First-principles data

Task: estimate the PBEsol result for h-MgO in P63/mmc (-0.75% biaxial strain in the (11-20) plane).
Answer: theoretical band gap 3.33 eV
As measured, unstrained MgO (rock salt, Fm-3m) has a band gap of 7.7 eV.

Task: estimate the PBEsol result for K2MgSnSe4 in I-4.
Answer: total (electronic + ionic) dielectric constant 12.0

Task: estimate the B3LYP result for CdSbP in C2, No. 5 (uniaxially strained by +0.5% along [100]).
Answer: minimum optical phonon frequency ω_min at the Γ point (imaginary modes negative) 47.76 cm⁻¹

Q: What does r²SCAN+SOC give for W2SiC in Imm2, No. 44?
A: The formation energy per atom is 0.30 eV atom⁻¹.